DFT results

Formula, Symmetry, Theory, Result
ScVNi2Sn2, Pmn21, r2SCAN shifted to the HSE06 gap, refractive index at long wavelengths 4.88; electronic permittivity 23.8; refractive index at 589 nm 3.89; birefringence at long wavelengths 0.034; birefringence at 589 nm 0.337; onset of direct absorption at 1 per μm 0.98 eV
AgBaS3Sm, No. 63, r2SCAN+rVV10 shifted to the HSE06 gap, refractive index at long wavelengths 2.44; electronic permittivity 5.95; refractive index at 589 nm 2.58; birefringence at long wavelengths 0.066; birefringence at 589 nm 0.082; onset of direct absorption at 1 per μm 2.89 eV
C6H18Mn2O16, No. 2, r2SCAN+U+rVV10 shifted to the HSE06 gap, refractive index at long wavelengths 1.58; electronic permittivity 2.49; refractive index at 589 nm 1.59; birefringence at long wavelengths 0.135; birefringence at 589 nm 0.143; Abbe number 57
C12H15Br3, No. 2, r2SCAN+rVV10 shifted to the HSE06 gap, refractive index at long wavelengths 1.83; electronic permittivity 3.35; refractive index at 589 nm 1.88; birefringence at long wavelengths 0.162; birefringence at 589 nm 0.200; Abbe number 20